Computed values

amorphous InGaZnO4 with a low mass density of 5.53 g cm⁻³, O atom (bonded to 3 In; 2.65 Å from the defect) at an O vacancy (charge 0; the missing O was bonded to 2 In and 1 Ga; nearest metals In at 1.5 Å, Ga at 1.7 Å, In at 2.5 Å, Zn at 3.2 Å and In at 3.5 Å)
functional: HSE06 on r²SCAN geometries
remark: such values missed their lab check; a learned potential made the glass
quadrupole coupling C_Q of ¹⁷O: 5.91 MHz

amorphous-phase In2O3, O atom (bonded to 4 In; 2.93 Å from the defect) at interstitial H (charge -1; as H on metal; nearest metals In at 2.0 Å, In at 2.0 Å, In at 2.6 Å, In at 2.8 Å and In at 3.4 Å)
functional: HSE06 on r²SCAN geometries
remark: such values missed their lab check; a learned potential made the glass; usually not the lowest form at this charge
quadrupole coupling C_Q of ¹⁷O: -2.50 MHz

amorphous In-Zn-O with In:Zn = 1:1, O atom (bonded to 3 In and 1 Zn; 3.41 Å from the defect) at an O vacancy (charge 0; the missing O was bonded to 4 In; nearest metals In at 1.7 Å, In at 2.2 Å, In at 2.3 Å, In at 2.6 Å and Zn at 3.1 Å)
functional: r2SCAN
remark: such values missed their lab check; a learned potential made the glass; includes a lasting rearrangement of the glass
quadrupole coupling C_Q of ¹⁷O: 2.88 MHz
field-gradient asymmetry η: 0.26

amorphous In-Ga-Zn oxide (In:Ga:Zn = 4:2:3), O atom (bonded to 2 In and 1 Ga at 1.79 to 2.16 Å), defect-free, quenched sample 1
functional: r2SCAN
remark: such values missed their lab check; a learned potential made the glass; the sign means little, as η is near 1
quadrupole coupling C_Q of ¹⁷O: -3.25 MHz
field-gradient asymmetry η: 0.92

amorphous Ga-Zn oxide (Ga:Zn = 1:2), O atom (bonded to 2 Ga and 1 Zn at 1.82 to 1.94 Å), defect-free, quenched sample 2
functional: r2SCAN
remark: such values missed their lab check; a learned potential made the glass
quadrupole coupling C_Q of ¹⁷O: 4.56 MHz
field-gradient asymmetry η: 0.66

amorphous In-Zn-O with In:Zn = 1:3, O atom (bonded to 2 In and 2 Zn; 2.77 Å from the defect) at an O vacancy (charge +2; the missing O was bonded to 2 In and 2 Zn; nearest metals In at 2.1 Å, Zn at 2.6 Å, Zn at 2.6 Å, In at 2.7 Å and Zn at 3.2 Å)
functional: r2SCAN
remark: such values missed their lab check; a learned potential made the glass; includes a lasting rearrangement of the glass
quadrupole coupling C_Q of ¹⁷O: 3.65 MHz
field-gradient asymmetry η: 0.89

amorphous In-Ga-Zn-O (In:Ga:Zn = 10:1:1), O atom (bonded to 4 In; 3.72 Å from the defect) at interstitial H (charge -1; as H on metal; nearest metals In at 1.9 Å, In at 2.0 Å, Ga at 2.8 Å, Ga at 3.0 Å and In at 3.1 Å)
functional: LAK on r²SCAN geometries
remark: such values missed their lab check; a learned potential made the glass; usually not the lowest form at this charge
quadrupole coupling C_Q of ¹⁷O: -2.82 MHz

amorphous In-Ga-Zn-O (In:Ga:Zn = 3:1:1), O atom (bonded to 3 In; 3.43 Å from the defect) at an O vacancy (charge 0; the missing O was bonded to 3 In and 1 Ga; nearest metals In at 1.7 Å, Ga at 1.7 Å, In at 2.6 Å, In at 2.8 Å and In at 3.5 Å)
functional: HSE06 on r²SCAN geometries
remark: such values missed their lab check; a learned potential made the glass
quadrupole coupling C_Q of ¹⁷O: 5.85 MHz